Computed values

DFT-r2SCAN predicts that NaCaF4 [C2/m] has a volume of 13.0 Å³ per atom.

r2SCAN+rVV10 predicts that BaAu2SnSb [I-4m2] has an interband ε2 (3 eV) of 11 and an interband ε2 (5 eV) of 5.9.

DFT-r2SCAN gives high-temperature clinoenstatite (MgSiO3) [C2/c] an electron effective mass of 0.45 electron masses.

DFT-r2SCAN predicts that Ga$_{4}$Ni$_{2}$HfSc [Amm2, No. 38] has a states at the Fermi level per eV per atom of its element (Sc 3d) of 0.35, a states at the Fermi level per eV per atom of its element (Hf 5d) of 0.49, a states at the Fermi level per eV per atom of its element (Ni 3d) of 0.22, a states at the Fermi level per eV per atom of its element (Ga 4s) of 0.010 and a states at the Fermi level per eV per atom of its element (Ga 4p) of 0.11.